First-principles data

| formula | symmetry | case | method | remark | result |
|---|---|---|---|---|---|
| tetragonal MoMn₂Ga | P4/mmm | substitutional tungsten impurity at the molybdenum site, doped with 25% tungsten | BEEF-vdW | doubtful | net spin magnetisation per cell 2.512 Bohr magnetons |
| trigonal TaTi₂Sn₂Se₁₀ | P3m1 | substitutional arsenic impurity at the selenium site (site 9 of 10), 1 out of 30 | r²SCAN+D3(BJ) | - | length of lattice vector a 3.645 Å; unit-cell parameter c 30.85 Å; mean dopant-site bond length (CN = 3) 2.660 Å; ΔV_atom/V_atom -0.259 % |
| tetragonal PdCo₂Ge₂ | P4/mbm | - | HSE06 | - | calculated bandgap energy 0.00 eV |
| tetragonal Cu₅Al₄ | I4/mmm | - | HSE06 | - | calculated bandgap energy 0.00 eV |
| rhombohedral Y₄AuCu₂Zn | R3̄m | - | r2SCAN | - | mean atomic volume 21.9 Å³ per atom |
| hexagonal Nb₂Mn₃Pd | P6₃/mmc | substitutional silver impurity at the palladium site, 1 out of 6 | HSE06 | doubtful: the average over energy may be far from the value at the Fermi level itself, and can even change the other way | average DOS within approximately ±0.4 eV of the Fermi level 0.645 states/eV per atom |
| orthorhombic InGaSe₃ | Cmc2₁ | ultrathin sheet, 1L | rVV10 | - | cleavage energy Ecl 0.34 J m-2 |
| KNbO3 | P4mm | S substituting for O (next to 2 Nb), 1 in 24 | r²SCAN+D3(BJ)-ATM | - | calculated maximum bandgap in the neighbourhood of the Fermi energy 1.321 eV; calculated energy gap between occupied and unoccupied states 1.321 eV |
| Sr2Ni3 | P-3m1 | (10-10) surface, 14.0 Å film | PBEsol | - | work function 2.91 eV |
| tetragonal ScPd₅Ag₂(100) | I4/mmm | 9.9 Å slab | v2-sregTM | - | calculated bandgap energy 0.00 eV |
| Cr3Si-type Mo₃Pt | - | substitutional palladium impurity at the molybdenum site, doped with 4.17% palladium | r²SCAN+SOC | doubtful | average DOS within approximately ±0.4 eV of the Fermi level 0.904 states/eV per atom |
| trigonal Ba₃MnSn₂O₉ | P3̄m1 | substitutional bismuth impurity at the tin site, 1 out of 4 | SOGGA | - | net spin magnetisation per cell 6.921 Bohr magnetons; maximum local spin moment 2.946 Bohr magnetons |
| tetragonal Ni₃B | I4̄ | - | PBEsol | without LO-TO splitting | highest phonon wavenumber at q = 0 (without LO–TO splitting) 547 1/cm |
| cubic Ba₂NbIrO₆ | Fm3̄m | - | r2SCAN | - | length of lattice vector a 8.124 Å |
| NiCu5 | P-3m1 | (10-10) surface, 4.3 Å film | HSE06 | - | average DOS within approximately ±0.2 eV of the Fermi level 0.233 states/eV per atom; degree of spin polarisation around EF -5.76 %; maximum local spin moment 0.971 Bohr magnetons |
| orthorhombic Na₃BrI₂ | Immm | - | HSE06 | - | calculated maximum bandgap in the neighbourhood of the Fermi energy 4.610 eV; calculated energy gap between occupied and unoccupied states 4.610 eV |